We ran DFT (PBEsol) on the neutral Ti self-interstitial in TiVSn2S8 (#12) (supercell of 24 atoms) and found that its density of states within about 0.4 eV of the Fermi level is 0.473 states/eV per atom, its spin polarisation near the Fermi level is 24.19 %, its net spin moment of the cell is 3.486 μB and its largest spin moment on one atom is 1.374 μB.